DFT results

compound, space group, system, theory, remark, result
Y2Ni2GeSi, P-6m2, -, r2SCAN, doubtful: it relaxed to a cell whose proportions differ from the given one's by over 8%, bulk modulus B 108 GPa
Sr2YScPt4Zn2, C222, -, r2SCAN, -, formation energy from the elements -0.9 eV/atom
Pd3CuAu2In6, R-3, -, HSE06, -, "near-Fermi-level density of states (DOS, window half-width ≈ 0.4 eV) 0.355 states/eV per atom; highest phonon frequency at q = 0 for the cell used in the calculation 196.5 cm⁻¹; mixing enthalpy with respect to P-3m1 PdAuIn2 and P-3m1 PdCuIn2 6.081 meV per atom"
VOs, Pm-3m, -, r2SCAN, -, average volume per atom 14 Å³/atom
LuCuGa, P63/mmc, -, r²SCAN+SOC, -, formation energy from the elements -0.5 eV/atom
wurtsalt ZnZrN2, -, -, r2SCAN, -, a-axis length 3.281 Å; c-axis lattice parameter 5.283 Å; density ρ 6.225 g/cm3; mean nearest-neighbour distance 2.039 Å; shortest Zr–neighbor distance in the first coordination shell 2.132 Å; longest Zr–neighbour distance in the first coordination sphere 2.333 Å
CdAl4Sb4S, R3m, -, PET-OMat-S (machine-learned potential), -, average volume per atom 29 Å³/atom
Cs2Rb2NaAg3S4, Fmm2, -, r2SCAN, -, hole effective mass m_h* harmonically averaged over directions 1.020 mₑ
Pb3CdSTe3, R3m, -, PET-MAD-S 1.6 (machine-learned potential), -, bulk modulus B 45 GPa
AgInCl4, I-4, at 3 GPa, HSE06, -, a-axis length 5.288 Å; c-axis lattice parameter 11.23 Å; density ρ 3.855 g/cm3; mean nearest-neighbour distance 2.394 Å
NaLiHg2I6, Cm, -, r²SCAN+SOC, -, formation energy from the elements -0.9 eV/atom
In5P4Sb, Cm, -, HSE06, -, computed energy gap 0.7 eV